DFT results

a Pca2_1 HfO$_{2}$ (001) slab in vacuum (6 cation layers) (polar c axis, 1×2 cell, 2 OH⁻ on the P+ face and 2 H⁺ on the P− face, 1 Mg_Hf + 1 V_O per 52 Å² cell, Mg in the outermost cation layer of the P+ face) was studied in r2SCAN on r2SCAN+rVV10 geometries (remark: the same calculation in r2SCAN+rVV10 missed its lab check; the doped film is only metastable with the dopants in the middle; includes a lasting rearrangement of the host with the dopants in the middle; includes a rearrangement of a face with the dopants in the middle), where its segregation energy from the film's middle (negative if favorable) equals -0.106 eV per Mg.